{"formula": "Ge (germanium)", "case": "antimony–vacancy defect pair (Sb_{Ge}–V_{Ge}), at the measured lattice, charge -2, spin 1/2, about Cs symmetry, nucleus: Ge with 4 Ge at 2.45 to 2.46 Å, 4.28 Å from the atom with the most spin, mean of 2 alike", "xc": "PBEsol on HSE06 geometries", "remark": "probably depends on the cell's size; the isotropic part lacks core polarization", "⁷³Ge Fermi contact hyperfine interaction [MHz]": -3.08, "b(⁷³Ge) (hyperfine tensor with A∥ = a + 2b) [MHz]": -1.04}
{"formula": "hexagonal germanium(IV) oxide", "case": "aluminum-for-germanium substitution (Al_{Ge}), charge 0, spin 1/2, about C1 symmetry, nucleus: Ge with 4 O at 1.72 to 1.75 Å, 3.97 Å from the atom with the most spin", "xc": "HSE06", "remark": "HSE06, which gave the structure, may spread the hole too far; the isotropic part lacks core polarization", "⁷³Ge Fermi contact hyperfine interaction [MHz]": 3.85, "b(⁷³Ge) (hyperfine tensor with A∥ = a + 2b) [MHz]": -0.11}
{"formula": "zincblende SiGe", "sg": "F-43m, #216", "case": "platinum-for-silicon substitution (Pt_{Si}), an ordered alloy, charge +1, spin 1/2, about C3v symmetry, nucleus: Ge with 3 Si at 2.39 to 2.40 Å and 1 Pt at 2.42 Å, 2.42 Å from the atom with the most spin", "xc": "r²SCAN on HSE06 geometries", "remark": "sensitive to the k-mesh; the isotropic part lacks core polarization", "⁷³Ge Fermi contact hyperfine interaction [MHz]": -36.4, "b(⁷³Ge) (hyperfine tensor with A∥ = a + 2b) [MHz]": -10.7}